Computed values

DFT-r2SCAN gives the (100) surface of NiAg2Cu4 in I4mm (4.1 Å film) (remark: doubtful: the cells may differ in a second way, such as a distortion that only some of them made, so their differences needn't come from the stated change) a work function of 4.22 eV.

r2SCAN+D3(BJ)+SOC gives the (100) surface of Zr4RhGa in I422 (6.6 Å film) a work function of 3.40 eV.